- rhombohedral ordered Cd$_{0.6}$Zn$_{0.4}$Te in R3m, No. 160, +3% strain applied along the [11$\bar{2}$0] axis: r2SCAN (remark: without LO-TO splitting) highest optical phonon frequency at Γ 184 cm-1
- orthorhombic YHgGa₂Al intermetallic in F222, orthorhombic: PBEsol calculated energy gap 0.00 eV
- hexagonal Sr$_{2}$CuGa$_{3}$ in P$\bar{6}$m2, No. 187: PBEsol in-plane ρ$_{0}$ × λ (⊥ c) 11.43 10⁻¹⁶ Ω m², out-of-plane (c-axis) ρλ product 13.67 10⁻¹⁶ Ω m², isotropic Poisson ratio (VRH) 0.274, longitudinal wave velocity of the polycrystalline aggregate 3.881 km s⁻¹, speed of sound (shear waves, polycrystal) 2.164 km s⁻¹, θ$_{D}$ from the mean sound velocity 249.1 K
- AgPS in Pnma, at 4.5 GPa: PBEsol (remark: without LO-TO splitting) highest optical phonon frequency at Γ 526 cm-1
- cubic Ca$_{6}$Ge$_{2}$O in Fm$\bar{3}$m, No. 225, at the lattice parameters of Ca$_{6}$Sn$_{2}$O: HSE06 calculated energy gap 0.84 eV
- orthorhombic Mg$_{2}$ThS$_{4}$ in Cmmm, No. 65: r2SCAN volume 22.9 Å^3/atom
- rhombohedral InGa$_{5}$BAs$_{7}$ in R3m, No. 160, ε = +3% along [0001], all other strain components zero: HSE06 E(ε) − E(0) 9.923 meV/atom, uniaxial stress (+ tensile, − compressive) 4.648 GPa
- MgLa2Y in I-4m2: HISS calculated energy gap 0.00 eV
- Ta2Mn2Ir3Rh in Fmmm: r2SCAN (remark: doubtful: it relaxed to a cell whose proportions differ from the given one's by over 8%) bulk elastic modulus 239 GPa
- rhombohedral Ti$_{2}$WAl$_{3}$ in R$\bar{3}$m, No. 166: SevenNet-l3i5 (machine-learned potential) bulk elastic modulus 106 GPa
- Sn9Si in R3m, +2% biaxial strain in the (0001) plane: r2SCAN volume 34.7 Å^3/atom
- AgSnBi in F-43m: rSCAN E$_{f}$ 0.13 eV/atom
- tetragonal WPt$_{4}$ in I4/m, No. 87: HSE06 E$_{f}$ -0.33 eV/atom
- monoclinic LaAuSe$_{2}$ in C2/m, No. 12, at the lattice parameters of LaAuS$_{2}$: GW (G0W0 from r2SCAN) calculated energy gap 2.01 eV
- monoclinic K$_{3}$AlGa$_{2}$Sb$_{3}$H$_{3}$ in Cm, No. 8: LDA (remark: doubtful: it includes the strain energy of another functional's geometry) mixing enthalpy with respect to R3m KAlSbH and R3m KGaSbH 1.511 meV/atom
- orthorhombic Ca$_{2}$Cu$_{3}$ in Immm, No. 71: r2SCAN volume 19.8 Å^3/atom
- cubic CdThF$_{6}$ in Fm$\bar{3}$m, No. 225, at the lattice parameters of CaThF$_{6}$: r2SCAN+D3(BJ) (remark: without LO-TO splitting) highest optical phonon frequency at Γ 575 cm-1
- hexagonal titanium disulfide in P6$_{3}$mc, No. 186: r2SCAN+D3(BJ) min. optical phonon freq. at Γ (imag. as negative) 29.40 cm-1
- HgMg3Se3Te in P3m1: PBEsol harmonic average of the effective mass of holes over crystal directions 0.209 m0, Hill-averaged shear modulus G$_{H}$ 13.31 GPa, E$_{VRH}$ 36.28 GPa, elastic stiffness coefficient c$_{11}$ 65.81 GPa, elastic stiffness coefficient c$_{12}$ 38.98 GPa
- tetragonal ordered In$_{0.8}$Ga$_{0.2}$P in I$\bar{4}$, No. 82: HSE06 calculated energy gap 1.59 eV; vs experimental value: In0.8Ga0.2P (alloy, F-43m): band gap = 1.54 eV (single crystal, 300 K, direct, absorption)
- CaFeRuGe2 in I-4m2: r2SCAN E$_{f}$ -0.44 eV/atom
- trigonal MnSeTe in P3m1, No. 156: rVV10 volume 23.9 Å^3/atom
- SrMg3SnN4 in Cm, +0.75% biaxial strain in the (001) plane: r2SCAN (remark: without LO-TO splitting) highest optical phonon frequency at Γ 713 cm-1
- Cs3Au2Cl in Immm: PBEsol volume 43.7 Å^3/atom